Calculated properties

Formula; Space group; System; Method; Electron effective mass m* [mₑ]
monoclinic GeSi3; Pm; -1.5% biaxial strain in the (001) plane; PBE; 0.33
AlInGa2O6; P-3m1; -0.75% biaxial strain in the (10-10) plane; PBEsol; 0.23